Simulation summary

Compound & Case & Theory & Remark & Result \\
\hline
Cl on O's site in amorphous In-Ga oxide (In:Ga = 1:2) & mean over sites & r²SCAN & a learned potential made the glass; not checked against measurements; a lower hop is often missed; one hop doesn't show how mobile it is & lowest single-hop migration barrier of Cl, charge +1 1.91 eV \\
an O vacancy holding one H in amorphous In-Ge oxide (In:Ge = 5:1) & mean over sites & r²SCAN & a learned potential made the glass; not checked against measurements; in r2SCAN it would probably ionise first at some sites & min. hopping barrier (single hop), H moving among metals, charge state +1 1.44 eV; lowest single-hop barrier from metal-bound H to hydroxyl, charge state +1 1.05 eV \\
interstitial F in a non-crystalline In-Ga-Zn mixed oxide (In:Ga:Zn = 2:2:1 by moles of metal) & mean over 4 sites with 2 In around the defect's anion & HSE & a learned potential made the glass; not checked against measurements; a lower hop is often missed; one hop doesn't show how mobile it is & lowest single-hop migration barrier of F, charge -1 0.80 eV \\
interstitial F in amorphous Ga-Zn oxide (Ga:Zn = 2:1) & mean over sites & DD-PBE0 & a learned potential made the glass; not checked against measurements; a lower hop is often missed; one hop doesn't show how mobile it is & lowest single-hop migration barrier of F, charge -1 0.73 eV \\
oxygen vacancy in amorphous InGaZnO4 (cooling rate 3 K/ps) & mean over 3 sites with 1 In + 1 Ga + 1 Zn around the O site & HSE & a learned potential made the glass; not checked against measurements & lowest single-hop barrier, charge +2, vacancy moving 0.76 eV \\
interstitial H in a non-crystalline In-Sn-Zn mixed oxide (In:Sn:Zn = 3:1:2 by moles of metal) & mean over sites & r²SCAN & a learned potential made the glass; not checked against measurements & lowest single-hop oxygen-to-oxygen proton migration barrier, charge +1 0.60 eV \\
oxygen vacancy in 5:1:3 amorphous In-Ga-Zn oxide (In:Ga:Zn cation ratio) & mean over 6 sites with 2 In + 2 Zn around the O site & HSE & a learned potential made the glass; not checked against measurements & lowest single-hop barrier, charge +2, vacancy moving 0.75 eV \\
oxygen vacancy in amorphous In–Hf–O (In:Hf = 5:1) & mean over 5 sites with 3 In around the O site & HSE & a learned potential made the glass; not checked against measurements & lowest single-hop barrier, charge +2, vacancy moving 0.43 eV \\